Compound; Symmetry; Case; Method; Remark; Result
YTiFe₄; F4̄3m; in the YHfFe₄ lattice; DFT (PBE); doubtful; "density of states within about 0.2 eV of the Fermi level 0.718 states/eV per atom; spin polarisation near the Fermi level 9.33 %; largest spin moment on one atom 1.995 μB"
V₅B₂Si T2 phase; -; ε_[100] = +1.2%, uniaxial; DFT (r2SCAN); -; "density of states within about 0.4 eV of the Fermi level 0.436 states/eV per atom; energy relative to the unstrained cell 2.261 meV/atom; uniaxial stress, positive in tension 5.392 GPa"